Simulation summary

PBEsol gives Al8P7As [Cm] a mean distance from the Al site to its 4 nearest neighbours of 2.447 Å. PBEsol predicts that ordered In₀.₅Al₀.₅N [Cm, monoclinic] has a mean distance from the Al site to its 4 nearest neighbours of 1.932 Å. PBEsol predicts that Al4PAs3 [Pc] has a mean distance from the Al site to its 4 nearest neighbours of 2.437 Å. PBEsol gives In₅AlN₆ [Cm, monoclinic] a mean distance from the Al site to its 4 nearest neighbours of 1.955 Å. r2SCAN gives Al7As3Sb4 [Cm] a mean distance from the Al site to its 4 nearest neighbours of 2.584 Å. r2SCAN predicts that Al5InAsSb5 [Cm] has a mean distance from the Al site to its 4 nearest neighbours of 2.643 Å. r2SCAN predicts that Al₃As₂Sb [Cm, monoclinic] has a mean distance from the Al site to its 4 nearest neighbours of 2.534 Å. PBE predicts that AuAlO3 [C2/c] has a mean distance from the Al site to its 4 nearest neighbours of 1.897 Å. PBEsol predicts that In4Al2P3Sb2As [Cm] has a mean distance from the Al site to its 4 nearest neighbours of 2.471 Å. PBEsol predicts that Al12P6BiSb4As [Cm] has a mean distance from the Al site to its 4 nearest neighbours of 2.512 Å. PBE predicts that Al6N5P [Cm] has a mean distance from the Al site to its 4 nearest neighbours of 1.991 Å. PBEsol gives Na₅AlSe₂S₂ [P2₁, monoclinic] a mean distance from the Al site to its 4 nearest neighbours of 2.357 Å. PBEsol predicts that Al₆P₂As₃Sb [Cm, monoclinic] has a mean distance from the Al site to its 4 nearest neighbours of 2.464 Å.